Compound  Symmetry  Theory  Reflectance at a wavelength of 450 nm [%]  Reflectance at a wavelength of 550 nm [%]  Reflectance at a wavelength of 633 nm [%]  Reflectance at a wavelength of 650 nm [%]
CaYGa2  Fm-3m  r2SCAN meta-GGA  67  61  53  51
Co3SnN  Fd-3m  r2SCAN meta-GGA  50  51  52  52
WIr3Ga2  P4/mmm  r2SCAN meta-GGA  49  56  61  61
LaCo2Sb2  P4/nmm  r2SCAN meta-GGA  41  40  43  43
K2InTe2  Cmc21  r²SCAN+rVV10  25  22  22  22
Ru3Ga2Ge  Cmmm  r2SCAN meta-GGA  47  39  29  27
Pu2BrF4  R-3m  r²SCAN+U  12  11  11  11
IrInGa2  Cmcm  r2SCAN meta-GGA  49  48  54  54
Sc2Fe3Al  P63/mmc  r2SCAN meta-GGA  54  54  57  58
Ag4Au5Sn  P4/mmm  r2SCAN meta-GGA  64  74  79  80
Zr5Pb3S  P63/mcm  r2SCAN meta-GGA  45  46  48  48
Sc5NiPd2  Pbam  r2SCAN meta-GGA  42  46  52  52
CoVSe4  Cm  r²SCAN+rVV10  40  44  44  44
La3SbSe2  Immm  r²SCAN+rVV10  25  25  21  19
Mg5Pd  P-62m  r2SCAN meta-GGA  77  78  77  76
Ta4Nb3  R-3m  r2SCAN meta-GGA  48  43  47  52
BaMg9Zn3  C2/m  r2SCAN meta-GGA  78  79  80  80
Y2Zn3Ga5  Ibam  r2SCAN meta-GGA  59  61  59  59
Y3Ni4Sn2  C2/m  r2SCAN meta-GGA  45  52  55  55
Zr3RhPt2In2Al  Amm2  r2SCAN meta-GGA  49  54  53  53
SrCaZn2Ga2  P-3m1  r2SCAN meta-GGA  45  63  63  62
YCuAgSi2  I-4m2  r2SCAN meta-GGA  46  45  51  52
Ba3Pd7Cu2  R-3m  r2SCAN meta-GGA  53  52  54  54
BaSr5Zn6  Cmmm  r2SCAN meta-GGA  63  62  61  60
YAu3Al  P21/m  r2SCAN meta-GGA  53  63  65  65
LaCuGaAl2  Imm2  r2SCAN meta-GGA  54  59  59  59
Y2Ni12P7  P-6  r2SCAN meta-GGA  40  46  49  49
Sc2RhGa  P4/mmm  r2SCAN meta-GGA  43  44  50  51
Pd2PtCu  Cmmm  r2SCAN meta-GGA  65  70  73  73
Sc2Mg2Cu2AgZn  P-4m2  r2SCAN meta-GGA  38  45  57  61
Ca2Pd4InGe3  P-4m2  r2SCAN meta-GGA  52  70  71  70
Ca2Pt4Ga3As  P-4m2  r2SCAN meta-GGA  53  65  70  71